Simulation summary

According to PET-OMat-S (machine-learned potential), Co_Pd (10-fold site) in CaPd₁₂ [P6/mmm] (1 in 36) has a substitution energy of 0.03 eV.

According to AM05, Bi_As (site 3 of 3) in Ga₇P₂As₅ [I4̄m2] (1 in 10) (remark: doubtful: it includes the strain energy of another functional's geometry) has a substitution energy of 1.27 eV.

According to DFT-LDA, Br_Te in Ge₂SeTe [R3m] (1 in 7) has a substitution energy of -0.16 eV.

According to HSE06 hybrid DFT, Mo_Fe in Mn₃Fe₂Ge₃ [P6₃/mcm] (1 in 8) has a substitution energy of -0.24 eV.

At the PET-MAD-S 1.6 (machine-learned potential) level, S_Se (site 3 of 3) in enargite-type copper selenophosphate (1 in 16) shows a substitution energy of -0.26 eV.

At the r2SCAN meta-GGA level, Cr_Mg in zinc-blende magnesium selenide (1 in 27) (remark: doubtful: the run may have ended in a false, metastable or unconverged electronic or spin state) shows a substitution energy of 2.55 eV.

According to r²SCAN+D3(BJ)-ATM, Si_B (site 1 of 2) in InAl₃B₂As₆ [P1] (1 in 4) has a substitution energy of -0.79 eV.

At the SG4 level, In_Ru in Ru₂NiAg [Cmmm] (1 in 18) (remark: doubtful: it includes the strain energy of another functional's geometry) shows a substitution energy of -1.17 eV.

According to rVV10, Cd substituting for V (site 2 of 2) in V2TiMoS8 [Pmm2] (1 in 4) has a substitution energy of 4.77 eV.

According to HSE06 hybrid DFT, Be_Si in Hf₅Si₃ [P6₃/mcm] (1 in 12) has a substitution energy of 1.84 eV.

According to r²SCAN+D3(BJ), P_N in Sc₄SnBiN₂ [P6̄m2] (1 in 8) has a substitution energy of 1.60 eV.

According to r²SCAN+SOC, In substituting for Al (site 2 of 3) in Ti4TaAl5 [P4/mmm] (1 in 20) (remark: doubtful: it includes the strain energy of another functional's geometry) has a substitution energy of 0.73 eV.

At the PET-OMAD-S (machine-learned potential) level, Hf_Sr (12-fold site) in Sr₆ZnIn [C2/m] (1 in 24) shows a substitution energy of 2.63 eV.

According to DFT (PBEsol), Tl_In (site 1 of 2) in RbAcIn₂Br₆ [R3] (1 in 6) has a substitution energy of -0.42 eV.

According to DFT (PBEsol), Ba_Sr in SrCa₇ [Fm3̄m] (1 in 4) has a substitution energy of 0.08 eV.

At the DFT (PBEsol) level, Bi_Te in MgTe (magnesium telluride) [Imm2] (under +0.5% of biaxial strain in the (110) plane, 1 in 16) shows a substitution energy of 2.67 eV.

At the HSE06 hybrid DFT level, Pb_Sn in SnTiO₃ [P1̄] (1 in 6) shows a substitution energy of -0.07 eV.

At the DFT (PBEsol) level, Ba substituting for Sr in Sr2Pt3AgSb4 [C222] (1 in 6) shows a substitution energy of -0.25 eV.

At the DFT (PBEsol) level, Sr_Y in CaYIr₄ [F4̄3m] (1 in 4) shows a substitution energy of 1.72 eV.

According to HSE06 hybrid DFT, Li_Zn (site 2 of 2) in HgZnTe₂ [P2] (1 in 6) (remark: doubtful: it includes the strain energy of another functional's geometry) has a substitution energy of 0.21 eV.

At the DFT (PBEsol) level, Pd_Ru in V₂Ru [I4/mmm] (1 in 9) shows a substitution energy of 1.11 eV.

At the DFT (PBEsol) level, Au_Cu in SrCu₂O₃ [Cmmm] (1 in 12) shows a substitution energy of 1.53 eV.

According to r2SCAN meta-GGA, Pd substituting for Ni in Ni3C [P6322] (1 in 18) has a substitution energy of 0.48 eV.

At the WC level, In_Ga in SrAu₂ZnGa [I4̄m2] (1 in 5) (remark: doubtful: it includes the strain energy of another functional's geometry) shows a substitution energy of 0.17 eV.